Al-site Ta (TaAl) in α-Al$_{2}$O$_{3}$ [#167] (net magnetization 0 μB (q = +2), 1 μB (q = +1)) was studied in r2SCAN + one-dimensional multiphonon theory with HSE06 coupling (remark: from an extrapolated curve; other routes probably dominate; depends on where the coupling is taken; such values missed their lab check badly, and real capture can be far faster), where its direct nonradiative multiphonon electron capture cross section at T = 300 K, initial charge state +2 equals 1.6e-21 cm². Within LAK on r2SCAN geometries, a Zn atom (bonded to 3 O and 1 H; to 4 O without the defect; 1.65 Å from the defect) at an O vacancy holding two H (charge +2; as one H on metal and a hydroxyl; the missing O was bonded to 2 Ga and 1 Zn; nearest metals Zn at 1.7 Å, Ga at 1.8 Å, Ga at 3.1 Å, Ga at 3.3 Å and Ga at 3.3 Å) in amorphous Ga-Zn oxide (Ga:Zn = 2:1) (remark: such values missed their lab check; a learned potential made the glass; includes a lasting rearrangement of the glass; the sign means little, as η is near 1) is found to have a ⁶⁷Zn NMR quadrupolar coupling parameter C_Q of 11.7 MHz. One impact of a neutral 25 eV Ne atom on bare Si(100) p(2x2) slab with tilted dimers (normal incidence, impact parameters 1.79 Å to top-layer Si and 0.84 Å to Si at depth 1.4 Å, slab at 0 K, depth measured from the topmost host atom, positive inward) was studied in r2SCAN molecular dynamics (remark: one trajectory, not a mean), where its E$_{kin}$ of the projectile at 0.8 fs equals 24.98 eV, its E$_{kin}$ of the projectile at 5.1 fs equals 24.84 eV, its E$_{kin}$ of the projectile at 9.3 fs equals 24.29 eV, its E$_{kin}$ of the projectile at 13.6 fs equals 22.86 eV, its E$_{kin}$ of the projectile at 18.1 fs equals 20.19 eV and its E$_{kin}$ of the projectile at 22.9 fs equals 16.07 eV. the first transition state in the aqueous oxidation of the Si-Si bond of SiF3-SiH3 (a cluster model of silicon) by H2O2 with HCl (3 further explicit waters, etchant at 1 mol/L, its parts already together, multistep oxidation; at this point: Si-O forms and H transfer) was studied in B3LYP-D4/C-PCM, where its length of the Si–Si bond to the leaving group equals 2.344 angstrom, its unsigned wavenumber of the imaginary mode equals 411 cm^-1, its d(Si–O) of the forming bond equals 1.949 angstrom and its bond angle between the attacking and departing groups equals 91 °. Within harmonic transition-state theory on RPBE//rev-vdW-DF2, Al(N(CH$_{3}$)$_{2}$)3* → Al(N(CH$_{3}$)$_{2}$)2* + N(CH$_{3}$)$_{2}$* on the Al-terminated (100) surface of RuAl with 11.2 F/nm² preadsorbed (surface cell area 1.61 nm²) (remark: the layer rearranges into a higher form than its reference, and a lower one may exist; the barrier may be too high, as the path starts above the reactants' lowest state; the search may have missed a lower arrangement of the layer; may be too fast, as any rise to the separated fragments isn't counted) is found to have a log10 of the forward rate constant in s⁻¹ at 200 °C of 12.3, a log10 of the forward rate constant in s⁻¹ at 300 °C of 12.9 and a log10 of the forward rate constant in s⁻¹ at 400 °C of 13.1. A Si atom (bonded to 3 O at 1.62 to 1.64 Å and 1 Si at 2.46 Å; 1.4 Å from the defect's centre; 3.1 Å into the amorphous SiO2 from the interface) at an O vacancy (charge 0; 1.8 Å into the amorphous SiO2 from the interface) in a stack of SiO$_{2}$-capped Si$_{0.75}$Ge$_{0.25}$(001) pseudomorphically strained to silicon was studied in PBEsol ΔSCF on HSE06 geometries (remark: atoms' shifts narrowly missed their lab check; one small model of the interface; the alloy is an ordered stand-in; the frozen core made Si's shifts 12% too large in test molecules), where its Si 2p BE shift vs. the same atom without the defect equals -0.91 eV, its contribution of initial-state effects to the silicon 2p XPS shift compared with the same atom without the defect equals -0.09 eV and its final-state component of the Si 2p CLS vs. the same atom in the defect-free cell equals -0.82 eV. the reaction SiH2Cl2* → SiHCl2* + H* on Si-terminated tetragonal WSi2(112) precovered with 6.4 Br per nm² (1.24 nm² cell) was studied in rev-vdW-DF2 (remark: this method missed its lab check on clean surfaces' barriers; the layer has a lower arrangement that the search missed; the barrier may be too high, as the path starts above the reactants' lowest state; the surface itself rearranges; the layer rearranges into a higher form than its reference, and a lower one may exist; it binds differently on the clean surface), where its TS energy shift, covered minus clean surface, gas-referenced equals 1.47 eV. Within r2SCAN+rVV10, the etch step (*Ge)2GeF2 + HCl(g) → (*Ge)GeClF2 + *GeH (HCl breaking the Ge-Ge back bond; once the site has reacted with 1 F2) on Ge(100)-(2×1), with one F on each dimer atom (1.28 nm² cell) is found to have a new Ge-Cl bond length in the product of 2.11 angstrom and a new Ge-H bond length in the product of 1.54 angstrom. PH$_{3}$ adsorbed on the bare (10$\bar{1}$0) facet of Ru (coverage 1.09 per nm², reacted: split into PH (on Ru) and 2 × H (on Ru), 2 P-H bonds opened) was studied in r2SCAN+rVV10 (remark: this method missed its lab check; other products may be lower), where its reactive chemisorption energy, gas-phase reference (negative = exothermic) equals -4.07 eV. A PKA on the C sublattice of SiC [#216] (struck atom bonded to 4 Si, 35.7 eV transferred, single event, 184 atoms per cell, 0 K, initial momentum along [-0.2 -1 -0.57], 29° off the direction to a bonded atom, Si lying 1.6 Å downrange at a lateral offset of 0.9 Å) was studied in HSE06 on r2SCAN geometries (remark: not checked against measurements), where its max. PE over trajectory frames (perfect lattice taken as zero) equals 27.93 eV. a near-interface hydrogen interstitial in a-HfO$_{2}$/ML-WS$_{2}$ (5.6 Å inside a-HfO$_{2}$ from interface 2, coordinated by 1 O (q = +1) or 3 Hf (q = -1)) was studied in HISS (remark: one site in one model; one charge is only metastable; its depth differs with its charge; the same calculation in HSE06 missed its lab check), where its (+1/-1) charge transition level above the VBM of monolayer WS$_{2}$ equals 2.82 eV. Within r2SCAN+rVV10, a shorted MIM capacitor with a wurtzite Al$_{0.67}$Sc$_{0.33}$N(0001) dielectric and Pt(111) electrodes (8 cation planes thick, ordered alloy with zigzag chains of the rarer cation, fcc Pt strained to fit the film, abrupt single-domain model, polarized from bottom to top, with one N moved from the film's outermost layer into the electrode at the bottom interface, one per 55 Å², neutral cell, planes counted from the interface that the polarization points away from) (remark: not checked against measurements; an electrode reconstructed) is found to have a mean Bader charge per cation in cation plane 1 of 2.20 e, a mean Bader charge per cation in cation plane 2 of 2.23 e, a mean Bader charge per cation in cation plane 3 of 2.23 e, a mean Bader charge per cation in cation plane 4 of 2.23 e, a mean Bader charge per cation in cation plane 5 of 2.23 e and a mean Bader charge per cation in cation plane 6 of 2.23 e. The reaction O-WCl4* + H2 → O-WHCl3* + HCl (co-reactant's ligand exchange; following O-H* + WCl5 → O-WCl4* + HCl; the grafted W is bonded to one O and one OH of the surface) on SiO$_{2}$(101) surface (α-cristobalite) bearing 4.9 OH/nm² as single silanols (1.63 nm² surface cell) was studied in RPBE//r2SCAN+rVV10 (remark: r2SCAN+rVV10 missed its lab check on barriers), where its activation barrier relative to the adsorbed state equals 0.85 eV, its TS energy vs. separated reactants equals 0.87 eV, its activation energy of the reverse reaction starting from the adsorbed products equals 0.19 eV and its overall kinetic barrier for reaction and desorption (largest cumulative climb between any state and a later one) equals 0.87 eV. Within rev-vdW-DF2, CH$_{3}$* on Al-terminated θ-CuAl$_{2}$(001) with 2.2 dmap/nm² (1.83 nm² cell, dmap: 1-dimethylamino-2-propoxide) (remark: the surface itself rearranges) is found to have a net Bader charge of the adsorbate of -0.76 e, a work function change upon adsorption, ΔΦ of 0.10 eV and a largest harmonic frequency of the adsorbed species of 3017 cm^-1. the reaction (MeCp)* → cyclo[C(CH3)CHCCHCH]* + H* on Al-terminated D023-ZrAl3(110) was studied in optB88-vdW//rev-vdW-DF2 (remark: not checked against measurements), where its reaction energy for separately adsorbed reactants and products equals 0.29 eV. Within r2SCAN, interstitial Mo (Mo$_\text{i}$) in Si$_{2}$N$_{2}$O [#36] (at the lowest point of the migration energy curve) (remark: a rival form or path lies close; not checked against measurements) is found to have a relaxation volume ΔV$_{rel}$ of the +2 charge state, Fermi energy at the valence band edge of -2.0 Å³ and a relaxation volume at charge +2, Fermi level at the bottom of the conduction band of 19.3 Å³.